Relaxed structures from a DFT study of interstitial O near the interface of amorphous Al2O3 on amorphous InGaZn4O7

They can include metastable forms and reference structures, such as a clean host or a free molecule. Learned potentials proposed many of the starting structures, and made any amorphous part.

A periodic cell (Al52Ga11In11O156Zn44, charge +2), relaxed in r2SCAN:
274
Lattice="11 0 0 0 11 0 0 0 25.5228" pbc="T T T"
O 2.198 0.317 0.022
Al 3.638 1.351 0.043
Zn 3.582 4.38 0.056
Zn 0.563 1.322 0.172
O 5.53 3.894 0.178
O 8.576 7.757 0.195
Zn 2.314 6.92 0.315
Al 10.692 4.581 0.361
Zn 10.541 7.901 0.424
Zn 5.105 8.645 0.388
Ga 6.664 0.504 0.511
O 7.019 9.734 0.598
In 7.569 5.83 0.66
O 3.222 8.821 0.791
Zn 8.627 2.325 1.399
O 3.004 5.592 1.455
O 6.026 7.21 1.46
O 3.967 1.88 1.706
O 10.429 1.564 1.821
O 6.892 1.371 2.119
O 7.765 4 2.055
O 0.865 7.609 2.105
In 7.755 8.467 2.132
O 10.846 4.478 2.161
In 5.718 3.199 2.261
Zn 4.473 6.511 2.383
Zn 1.355 5.717 2.564
O 8.705 6.626 2.612
Zn 2.363 8.877 2.597
Zn 10.687 10.898 2.748
Ga 3.044 0.954 3.019
O 9.54 9.367 2.997
O 1.663 10.672 3.028
Zn 0.321 2.773 3.164
O 4.869 4.866 3.335
Zn 10.47 7.656 3.5
In 8.942 4.813 3.629
O 3.799 7.904 3.625
O 6.964 9.622 3.679
Zn 6.313 0.625 3.835
O 2.149 2.411 3.813
O 4.387 10.985 3.823
O 5.525 2.488 4.364
O 1.946 5.475 4.449
Zn 5.271 8.946 4.402
In 3.407 3.847 4.638
Ga 8.668 10.026 4.632
O 10.181 3.36 4.72
O 10.29 0.185 4.791
Zn 5.731 5.748 4.838
O 0.942 8.392 4.852
Zn 1.072 10.35 5.046
O 9.945 6.333 5.055
Zn 2.616 7.308 5.074
O 7.557 5.009 5.267
O 7.693 0.474 5.376
O 6.344 7.386 5.576
Zn 4.254 0.512 5.687
In 0.369 4.825 5.733
Zn 9.425 1.58 5.926
Ga 8.13 6.851 5.887
O 8.89 8.678 5.886
In 6.449 3.226 6.148
O 4.644 4.62 6.086
O 2.405 0.19 6.184
O 5.077 9.766 6.162
O 1.804 3.55 6.631
In 10.767 7.962 6.564
O 3.282 7.741 6.849
Zn 6.621 10.834 6.886
O 5.353 1.462 7.017
Zn 1.481 1.626 6.971
O 8.184 2.474 7.172
Zn 5.319 8.186 7.229
O 0.582 6.166 7.412
Zn 2.729 9.588 7.442
O 10.674 1.474 7.587
O 0.76 9.393 7.621
O 8.719 6.821 7.708
Zn 4.65 5.08 7.955
O 6.268 4.055 8.192
Zn 2.328 6.79 8.221
O 6.659 9.593 8.379
Ga 1.941 3.791 8.488
O 5.557 6.74 8.474
Zn 4.196 1.155 8.551
Zn 9.701 2.865 8.588
Zn 0.021 10.84 8.634
Zn 6.981 2.364 8.811
Zn 7.284 5.627 8.816
O 2.511 2.069 8.859
Zn 10.23 5.713 8.87
O 3.827 10.265 8.916
In 8.325 8.529 8.976
O 3.08 5.085 9.079
O 0.355 3.999 9.38
O 8.765 4.498 9.412
O 9.452 10.137 9.646
O 5.674 1.347 9.886
O 2.403 7.665 9.883
O 8.546 2.046 10.088
Zn 5.671 10.215 10.076
O 7.499 7.106 10.249
O 10.447 7.106 10.218
Zn 5.475 7.278 10.336
O 1.128 10.936 10.263
In 2.825 9.581 10.693
Ga 8.517 0.359 10.803
In 2.105 1.67 10.963
Zn 3.355 5.065 11.149
Ga 1.084 7.23 11.057
Ga 8.38 3.684 11.16
O 4.771 8.832 11.237
O 6.532 3.8 11.283
Zn 0.35 4.388 11.349
Ga 5.331 2.378 11.365
O 3.653 3.152 11.434
Zn 10.735 9.932 11.375
O 7.133 10.358 11.358
Zn 8.981 6.954 11.542
O 3.504 0.31 11.772
O 4.792 6.151 11.828
O 9.573 4.97 11.905
O 1.177 8.793 12.016
O 0.658 2.645 12.1
O 1.646 5.735 12.057
O 9.727 0.366 12.176
O 9.403 8.607 12.576
Zn 6.121 5.107 12.671
O 7.529 6.447 12.817
O 8.456 2.647 12.882
Zn 4.771 7.828 12.979
Zn 7.721 9.522 13.011
O 5.597 1.633 13.143
Ga 10.168 1.927 13.082
Al 4.073 0.53 13.402
Zn 0.009 8.597 13.674
Zn 9.811 5.34 13.823
O 3.034 7.532 13.864
Al 2.026 6.079 14.048
Ga 7.112 2.413 14.117
Zn 1.521 2.745 14.135
Zn 4.299 3.21 14.12
O 8.162 6.348 14.078
O 3.114 1.664 14.234
O 2.754 4.436 14.225
O 6.299 8.358 14.152
O 6.205 4.09 14.322
O 0.246 6.716 14.265
O 4.218 10.018 14.342
O 0.192 1.246 14.382
O 10.611 3.751 14.397
O 7.244 10.632 14.604
O 1.258 9.626 14.793
Al 2.875 8.917 14.939
Al 7.461 7.59 15.319
Al 5.776 9.82 15.271
Al 0.411 0.006 15.527
O 7.806 1.891 15.757
Al 8.177 0.188 15.97
O 4.364 5.673 16.028
O 1.837 6.006 15.993
O 9.068 7.859 16.015
O 9.764 10.437 15.955
O 4.624 3.215 16.143
Al 10.782 3.788 16.137
Al 5.925 4.773 16.076
Al 0.21 6.74 16.107
Al 2.965 4.438 16.157
O 1.516 3.254 16.268
O 6.803 6.369 16.356
O 5.354 0.13 16.582
O 10.121 5.43 16.598
O 3.24 8.431 16.584
O 6.506 8.858 16.652
O 0.972 0.522 17.031
O 7.435 4.152 16.968
Al 9.818 9.032 17.041
Al 4.87 1.775 17.135
O 0.406 8.236 17.085
O 9.878 2.846 17.246
Al 3.541 6.473 17.442
Al 1.647 1.992 17.541
Al 7.995 2.536 17.535
Al 8.547 5.401 17.555
O 7.786 0.025 17.723
Al 1.996 8.68 17.843
O 3.085 4.714 17.943
Al 6.425 7.453 17.891
O 3.318 1.539 17.954
Al 6.144 10.275 18.009
O 6.197 2.342 18.21
O 5.029 6.544 18.489
O 7.797 6.61 18.639
O 2.45 7.205 18.632
O 9.528 9.462 18.724
O 1.114 2.929 18.936
O 2.266 10.058 18.86
O 8.803 1.916 19.117
Al 10.221 3.082 19.12
O 9.191 4.581 19.092
O 5.966 8.833 19.055
O 5.139 0.159 19.345
Al 8.985 0.162 19.284
Al 3.373 0.366 19.287
Al 2.529 4.175 19.511
Al 5.773 3.09 19.739
O 3.967 3.094 20.12
O 6.48 4.681 20.082
O 1.153 5.297 20.069
Al 5.212 5.912 20.129
Al 10.04 8.499 20.1
Al 8.22 5.615 20.183
O 0.765 8.422 20.163
O 10.708 0.277 20.286
Al 2.037 6.965 20.343
Al 1.213 10.157 20.442
O 9.398 6.977 20.503
Al 5.042 8.644 20.579
O 7.778 10.797 20.569
O 3.581 5.569 20.659
O 2.477 0.436 20.817
Al 6.138 0.349 20.908
O 10.545 3.05 20.961
O 3.319 8.336 20.988
O 5.938 2.076 21.175
O 5.871 7.17 21.201
Al 0.58 4.388 21.438
Al 10.762 1.45 21.691
O 9.55 9.19 21.671
O 5.307 9.982 21.671
Al 4.288 2.63 21.867
O 2.189 3.775 22.064
O 8.377 5.553 22.051
O 1.836 6.64 22.154
Al 9.046 7.297 22.218
Al 8.428 10.483 22.245
O 0.977 10.069 22.382
O 9.248 1.134 22.532
Al 3.293 5.339 22.527
Al 2.369 0.325 22.606
O 3.985 1.15 22.799
O 4.725 4.09 22.83
Al 2.978 8.078 22.759
O 6.849 0.323 22.993
O 1.08 1.617 22.967
O 10.797 4.825 22.986
O 7.647 7.946 23.021
Al 5.984 7.232 23.097
O 4.219 6.84 23.175
O 10.441 7.501 23.32
O 7.563 3.386 23.412
Al 8.969 4.58 23.358
Al 10.634 9.321 23.394
Al 5.081 10.562 23.401
Al 7.907 1.667 23.549
O 3.275 9.849 23.511
Al 0.821 6.359 23.672
Al 1.653 3.271 23.787
O 8.98 9.957 23.918
Al 6.053 4.226 24.009
O 2.297 5.104 24.116
O 5.773 8.874 24.112
O 6.538 5.892 24.229
O 1.939 7.876 24.236
Al 7.718 8.893 24.569
O 3.032 2.737 24.765
Al 2.136 9.57 25.03
O 5.066 0.41 25.102
O 0.407 3.164 25.124
O 9.084 4.738 25.143
O 0.311 9.558 25.113
O 8.031 1.478 25.276
O 0.366 6.144 25.453

A periodic cell (Al52Ga11In11O156Zn44, charge +2), relaxed in r2SCAN:
274
Lattice="11 0 0 0 11 0 0 0 25.5228" pbc="T T T"
O 2.186 0.31 0.045
Al 3.625 1.345 0.064
Zn 3.576 4.385 0.052
Zn 0.556 1.323 0.186
O 5.528 3.903 0.18
O 8.56 7.749 0.192
Zn 2.29 6.931 0.334
Al 10.687 4.579 0.362
Zn 10.527 7.901 0.423
Zn 5.096 8.642 0.394
Ga 6.654 0.505 0.51
O 7.003 9.731 0.603
In 7.553 5.821 0.655
O 3.212 8.82 0.794
Zn 8.624 2.325 1.41
O 2.998 5.593 1.456
O 6.025 7.205 1.465
O 3.965 1.875 1.723
O 10.427 1.565 1.836
O 6.885 1.375 2.12
O 7.763 4.006 2.069
O 0.865 7.61 2.103
In 7.757 8.464 2.134
O 10.847 4.48 2.162
In 5.712 3.199 2.266
Zn 4.467 6.511 2.385
Zn 1.351 5.718 2.575
O 8.727 6.639 2.624
Zn 2.359 8.88 2.607
Zn 10.711 10.903 2.771
Ga 3.051 0.953 3.05
O 9.545 9.377 2.988
O 1.675 10.671 3.061
Zn 0.328 2.779 3.17
O 4.873 4.867 3.341
Zn 10.471 7.662 3.513
In 8.949 4.825 3.641
O 3.804 7.908 3.63
O 6.968 9.62 3.681
Zn 6.332 0.621 3.836
O 2.155 2.42 3.826
O 4.406 10.982 3.838
O 5.516 2.479 4.383
Zn 5.263 8.97 4.405
O 1.946 5.482 4.458
Ga 8.681 10.017 4.626
O 10.192 3.364 4.729
In 3.406 3.862 4.651
O 10.306 0.178 4.801
Zn 5.737 5.768 4.836
O 0.939 8.385 4.855
O 9.949 6.323 5.087
Zn 2.618 7.316 5.082
Zn 1.081 10.342 5.113
O 7.559 5.024 5.275
O 7.71 0.464 5.377
O 6.354 7.398 5.584
Zn 4.314 0.559 5.697
In 0.375 4.834 5.756
Zn 9.442 1.581 5.907
Ga 8.136 6.861 5.928
O 8.908 8.666 5.867
In 6.464 3.248 6.141
O 4.654 4.641 6.087
O 2.459 0.237 6.177
O 5.105 9.787 6.178
In 10.769 7.968 6.588
O 1.833 3.581 6.652
O 3.318 7.764 6.845
Zn 6.669 10.817 6.911
Zn 1.524 1.654 6.983
O 5.419 1.465 7.055
O 8.199 2.473 7.139
Zn 5.372 8.2 7.227
O 0.6 6.184 7.436
Zn 2.797 9.622 7.416
O 0.804 9.462 7.528
O 10.706 1.489 7.562
O 8.714 6.859 7.76
Zn 4.693 5.111 7.953
O 6.282 4.059 8.182
Zn 2.36 6.808 8.21
O 6.695 9.565 8.412
Zn 9.745 2.881 8.537
Ga 1.988 3.833 8.509
O 5.617 6.762 8.473
Zn 4.235 1.211 8.578
Zn 0.036 10.843 8.608
Zn 6.995 2.36 8.775
O 2.553 2.108 8.882
Zn 7.324 5.608 8.867
Zn 10.269 5.724 8.928
O 3.864 10.312 8.914
O 3.137 5.125 9.092
In 8.328 8.476 9.143
O 8.825 4.464 9.334
O 0.418 4.007 9.418
O 9.495 10.117 9.634
O 5.691 1.425 9.937
O 2.414 7.707 9.862
O 8.578 2.021 10.015
Zn 5.685 10.283 10.07
O 1.14 10.965 10.234
O 10.443 7.129 10.259
Zn 5.441 7.365 10.276
O 7.494 7.049 10.437
In 2.821 9.617 10.665
Ga 8.574 0.362 10.773
In 2.114 1.705 10.97
Ga 1.1 7.25 11.04
Ga 8.439 3.622 11.095
O 6.624 3.93 11.222
Zn 3.447 5.123 11.179
O 4.779 8.9 11.225
O 7.183 10.354 11.309
Ga 5.409 2.528 11.392
Zn 0.397 4.399 11.387
Zn 10.776 9.933 11.37
O 3.688 3.204 11.5
Zn 9.012 6.946 11.723
O 3.46 0.312 11.778
O 4.891 6.249 11.783
O 9.58 4.891 11.851
O 1.699 5.762 12.031
O 1.205 8.802 12.023
O 9.789 0.379 12.13
O 0.687 2.65 12.154
Zn 6.556 5.513 12.433
O 9.421 8.671 12.609
O 8.401 2.495 12.816
Zn 4.743 7.88 12.961
Zn 7.758 9.596 12.998
O 5.569 1.626 13.118
Ga 10.155 1.933 13.1
Al 4.064 0.511 13.389
O 7.993 6.286 13.538
Zn 0.023 8.574 13.683
O 5.604 4.473 13.806
Zn 9.587 5.231 13.809
O 3.034 7.515 13.87
Zn 4.147 3.215 13.965
Al 1.977 6.077 14.009
Ga 7.155 2.055 14.118
O 6.392 8.416 14.063
O 3.09 1.623 14.242
Zn 1.47 2.677 14.17
O 2.613 4.415 14.227
O 0.198 6.658 14.205
O 4.227 9.98 14.321
O 0.146 1.194 14.404
O 10.449 3.683 14.407
O 6.687 3.907 14.612
O 7.207 10.811 14.551
O 1.246 9.603 14.832
Al 7.557 7.318 14.947
Al 2.867 8.897 14.952
Al 5.803 9.824 15.237
Al 0.347 10.959 15.558
O 7.892 1.875 15.834
O 9.047 7.773 15.831
Al 8.145 0.163 16.041
O 1.813 6.026 15.977
Al 0.168 6.714 16.038
O 9.694 10.355 15.953
O 4.587 3.224 16.056
Al 10.724 3.757 16.125
Al 2.907 4.435 16.123
Al 5.91 4.759 16.113
O 4.321 5.646 16.054
O 6.708 6.408 16.163
O 1.457 3.239 16.258
O 5.339 0.175 16.532
O 10.122 5.408 16.602
O 3.192 8.402 16.6
O 6.442 8.945 16.659
Al 9.708 8.915 16.994
O 0.864 0.537 17.058
Al 4.822 1.798 17.079
O 7.404 4.202 17.095
O 0.326 8.181 17.068
O 9.845 2.898 17.312
Al 3.495 6.489 17.424
Al 1.596 1.989 17.544
Al 7.959 2.541 17.565
Al 8.636 5.337 17.631
O 7.729 0.019 17.77
Al 6.415 7.458 17.762
Al 1.915 8.646 17.843
O 3.275 1.529 17.915
O 3.031 4.705 17.918
Al 6.077 10.257 17.982
O 6.136 2.353 18.184
O 5.03 6.524 18.421
O 7.801 6.615 18.526
O 2.414 7.19 18.639
O 9.472 9.428 18.679
O 2.212 10.046 18.831
O 1.1 2.925 18.95
O 5.93 8.807 19.034
O 8.762 1.912 19.141
Al 10.199 3.067 19.159
O 9.21 4.598 19.184
O 5.091 0.14 19.325
Al 8.938 0.143 19.273
Al 3.329 0.352 19.251
Al 2.508 4.173 19.508
Al 5.745 3.098 19.722
O 3.944 3.098 20.104
O 6.46 4.697 20.066
O 1.132 5.286 20.083
Al 5.19 5.933 20.082
O 0.722 8.408 20.147
Al 9.993 8.517 20.084
Al 8.162 5.636 20.193
O 10.672 0.253 20.27
Al 2.012 6.957 20.347
Al 1.183 10.143 20.427
O 9.285 7.025 20.482
O 3.568 5.573 20.637
Al 5.028 8.647 20.563
O 7.749 10.783 20.577
O 2.448 0.425 20.792
Al 6.104 0.343 20.874
O 10.544 3.015 20.982
O 3.298 8.339 20.98
O 5.915 2.07 21.149
O 5.858 7.165 21.182
Al 0.572 4.361 21.447
Al 10.751 1.411 21.7
O 9.537 9.197 21.676
O 5.293 9.98 21.666
Al 4.266 2.63 21.853
O 2.191 3.76 22.063
O 8.372 5.556 22.057
O 1.828 6.636 22.153
Al 9.024 7.304 22.216
Al 8.396 10.475 22.253
O 0.957 10.069 22.364
O 9.233 1.117 22.539
Al 3.288 5.336 22.518
Al 2.36 0.316 22.586
O 3.971 1.145 22.777
O 4.718 4.085 22.82
Al 2.967 8.077 22.755
O 6.831 0.322 23.012
O 1.075 1.604 22.97
O 10.791 4.815 22.987
O 7.625 7.955 23.015
Al 5.97 7.23 23.087
O 4.209 6.837 23.16
O 10.431 7.495 23.305
O 7.555 3.382 23.409
Al 8.963 4.577 23.359
Al 10.616 9.318 23.384
Al 5.07 10.568 23.398
O 3.256 9.852 23.507
Al 7.898 1.662 23.556
Al 0.814 6.355 23.671
Al 1.654 3.259 23.792
O 8.963 9.948 23.925
Al 6.043 4.223 24.002
O 2.292 5.095 24.11
O 5.753 8.871 24.114
O 6.527 5.891 24.219
O 1.935 7.87 24.236
Al 7.697 8.89 24.573
O 3.032 2.73 24.774
Al 2.125 9.569 25.03
O 5.051 0.412 25.104
O 0.404 3.161 25.128
O 9.076 4.732 25.146
O 0.301 9.552 25.101
O 8.026 1.481 25.284
O 0.355 6.144 25.449

A periodic cell (Al52Ga11In11O156Zn44), relaxed in r2SCAN:
274
Lattice="11 0 0 0 11 0 0 0 25.5228" pbc="T T T"
Al 3.611 1.349 0.047
Zn 3.551 4.387 0.051
Zn 0.541 1.321 0.201
O 5.504 3.885 0.178
O 8.55 7.746 0.178
Al 10.669 4.572 0.355
Zn 2.239 6.964 0.385
Zn 10.505 7.896 0.442
Zn 5.079 8.636 0.39
Ga 6.638 0.498 0.518
O 6.996 9.728 0.587
In 7.551 5.812 0.67
O 3.199 8.839 0.798
Zn 8.608 2.308 1.427
O 2.982 5.593 1.446
O 6.003 7.195 1.437
O 3.94 1.876 1.703
O 10.413 1.555 1.834
O 6.863 1.37 2.122
O 7.748 3.985 2.069
O 10.838 4.467 2.147
O 0.867 7.597 2.088
In 7.74 8.45 2.125
In 5.686 3.195 2.277
Zn 4.452 6.514 2.384
Zn 1.343 5.693 2.582
O 8.694 6.602 2.574
Zn 2.351 8.895 2.634
Zn 10.711 10.892 2.794
Ga 3.037 0.952 3.047
O 9.534 9.362 2.956
O 1.662 10.678 3.034
Zn 0.326 2.769 3.167
O 4.863 4.878 3.328
Zn 10.474 7.676 3.517
In 8.941 4.814 3.639
O 3.789 7.906 3.618
O 6.947 9.587 3.652
Zn 6.302 0.62 3.843
O 2.152 2.432 3.805
O 4.396 10.98 3.803
O 5.466 2.512 4.386
O 1.946 5.458 4.443
Zn 5.253 8.961 4.429
Ga 8.643 10.023 4.602
O 10.195 3.363 4.709
In 3.425 3.838 4.675
O 10.278 0.169 4.788
Zn 5.731 5.761 4.832
O 0.923 8.371 4.83
O 9.954 6.306 5.04
Zn 2.603 7.292 5.069
Zn 1.014 10.319 5.206
O 7.665 0.456 5.339
O 7.559 5.02 5.269
O 6.355 7.394 5.561
Zn 4.295 0.548 5.676
In 0.38 4.816 5.745
O 8.916 8.653 5.808
Zn 9.434 1.588 5.905
Ga 8.129 6.865 5.895
O 4.647 4.672 6.097
O 2.445 0.249 6.153
In 6.45 3.25 6.174
O 5.056 9.775 6.185
O 1.851 3.577 6.639
In 10.759 7.94 6.584
O 3.271 7.724 6.818
Zn 6.629 10.836 6.887
O 5.387 1.483 7.025
Zn 1.53 1.651 7.001
O 8.2 2.478 7.134
Zn 5.346 8.172 7.23
O 0.601 6.162 7.413
O 0.788 9.502 7.425
Zn 2.838 9.606 7.374
O 10.716 1.504 7.573
O 8.765 6.891 7.712
Zn 4.698 5.136 7.979
O 6.266 4.058 8.203
Zn 2.363 6.794 8.215
O 6.734 9.66 8.404
Zn 9.7 2.876 8.535
Ga 1.992 3.822 8.502
O 5.62 6.778 8.519
Zn 4.236 1.169 8.558
Zn 0.071 10.852 8.599
Zn 6.986 2.364 8.787
Zn 7.327 5.644 8.829
O 2.57 2.107 8.875
Zn 10.276 5.713 8.917
O 3.873 10.285 8.882
In 8.338 8.559 9.04
O 3.124 5.112 9.11
O 8.807 4.495 9.349
O 0.411 3.997 9.396
O 9.525 10.159 9.618
O 5.692 1.364 9.912
O 2.484 7.702 9.854
O 8.547 2.064 10.047
Zn 5.753 10.256 10.093
O 10.573 7.128 10.207
O 1.206 10.96 10.204
O 7.574 7.138 10.362
Zn 5.55 7.313 10.37
In 2.903 9.62 10.655
Ga 8.611 0.386 10.79
In 2.132 1.7 10.972
Ga 8.417 3.687 11.113
Ga 1.193 7.265 11.055
Zn 3.454 5.087 11.18
O 6.578 3.85 11.309
Zn 0.411 4.419 11.344
O 4.827 8.873 11.251
Ga 5.39 2.41 11.383
Zn 10.854 10.014 11.377
O 7.24 10.377 11.364
O 3.709 3.174 11.495
Zn 9.114 7.07 11.548
O 3.504 0.33 11.794
O 9.599 4.962 11.83
O 4.904 6.164 11.882
O 1.305 8.827 12.015
O 9.898 0.542 12.061
O 1.724 5.761 12.063
O 0.764 2.712 12.173
O 9.57 8.842 12.516
Zn 6.256 5.159 12.731
O 8.447 2.642 12.876
Zn 4.768 7.861 12.974
Zn 7.814 9.557 13.02
O 5.64 1.579 13.12
Ga 10.198 2.028 13.124
Al 4.122 0.51 13.408
O 8.558 6.941 13.475
Zn 0.112 8.611 13.647
Zn 9.852 5.337 13.727
O 7.712 5.739 13.91
O 3.061 7.524 13.896
Ga 7.114 2.386 14.11
Zn 4.282 3.205 14.105
Al 2.058 6.072 14.056
O 6.345 8.281 14.134
Zn 1.568 2.686 14.158
O 3.172 1.622 14.29
O 2.734 4.418 14.254
O 0.295 6.719 14.261
O 4.256 9.972 14.326
O 0.185 1.24 14.413
O 10.542 3.725 14.391
O 6.115 3.989 14.358
O 7.25 10.594 14.606
O 1.287 9.64 14.833
Al 2.894 8.917 14.955
Al 7.566 7.299 15.051
Al 5.809 9.741 15.254
Al 0.383 10.994 15.552
O 7.806 1.867 15.761
Al 8.154 0.162 15.981
O 4.351 5.679 16.034
O 1.849 6.005 16.025
O 9 7.79 15.998
O 9.736 10.393 15.957
Al 10.746 3.764 16.118
Al 5.889 4.757 16.081
Al 0.214 6.71 16.093
O 4.553 3.228 16.191
Al 2.965 4.417 16.178
O 1.485 3.249 16.273
O 6.81 6.364 16.327
O 5.337 0.159 16.551
O 10.107 5.413 16.584
O 3.207 8.421 16.605
O 6.347 8.89 16.719
O 7.401 4.138 16.971
Al 9.75 8.967 17.015
O 0.909 0.521 17.066
Al 4.829 1.766 17.126
O 0.356 8.204 17.08
O 9.852 2.838 17.247
Al 3.504 6.481 17.427
Al 1.605 1.989 17.547
Al 7.965 2.523 17.526
Al 8.508 5.412 17.521
O 7.749 0.001 17.728
Al 6.409 7.463 17.842
Al 1.944 8.664 17.84
O 3.275 1.525 17.957
O 3.067 4.718 17.962
Al 6.082 10.244 17.98
O 6.165 2.326 18.21
O 5.004 6.568 18.474
O 7.763 6.604 18.627
O 2.413 7.2 18.64
O 9.496 9.436 18.707
O 1.083 2.93 18.945
O 2.217 10.038 18.864
O 8.775 1.901 19.11
Al 10.185 3.078 19.108
O 9.161 4.579 19.075
O 5.988 8.831 19.105
O 5.087 0.137 19.328
Al 8.943 0.141 19.259
Al 3.325 0.346 19.275
Al 2.501 4.174 19.514
Al 5.739 3.082 19.728
O 3.937 3.085 20.123
O 6.445 4.674 20.07
O 1.123 5.296 20.079
Al 5.184 5.915 20.103
Al 10.007 8.49 20.091
Al 8.188 5.613 20.161
O 0.731 8.41 20.179
O 10.675 0.26 20.285
Al 2.014 6.96 20.348
Al 1.177 10.145 20.445
O 9.368 6.967 20.495
Al 5.035 8.631 20.586
O 7.755 10.801 20.572
O 3.56 5.563 20.657
O 2.447 0.419 20.817
Al 6.101 0.331 20.861
O 10.505 3.042 20.956
O 3.307 8.327 20.997
O 5.909 2.053 21.161
O 5.846 7.146 21.21
Al 0.546 4.374 21.435
Al 10.731 1.441 21.682
O 9.514 9.18 21.664
O 5.291 9.981 21.672
Al 4.268 2.614 21.861
O 8.351 5.54 22.039
O 2.16 3.765 22.053
O 1.82 6.636 22.158
Al 9.022 7.285 22.21
Al 8.4 10.48 22.244
O 0.947 10.062 22.387
O 9.225 1.127 22.539
Al 3.269 5.326 22.522
Al 2.341 0.315 22.607
O 3.958 1.14 22.796
O 4.702 4.072 22.827
Al 2.965 8.062 22.768
O 1.055 1.614 22.95
O 6.832 0.309 23.021
O 10.768 4.815 22.981
O 7.624 7.931 23.019
Al 5.964 7.21 23.098
O 4.199 6.817 23.182
O 10.424 7.489 23.304
O 7.537 3.37 23.41
Al 8.938 4.573 23.353
Al 10.608 9.306 23.394
Al 5.064 10.559 23.4
O 3.253 9.837 23.507
Al 7.889 1.653 23.565
Al 0.808 6.351 23.677
Al 1.63 3.26 23.781
O 8.959 9.944 23.914
Al 6.026 4.21 24.011
O 2.264 5.085 24.104
O 5.745 8.859 24.107
O 6.527 5.871 24.222
O 1.927 7.861 24.246
Al 7.69 8.885 24.565
O 3.011 2.735 24.761
Al 2.113 9.565 25.027
O 5.039 0.406 25.101
O 0.383 3.153 25.117
O 9.059 4.723 25.138
O 0.288 9.538 25.11
O 8.014 1.472 25.29
O 0.331 6.138 25.445
O 2.167 0.319 25.511
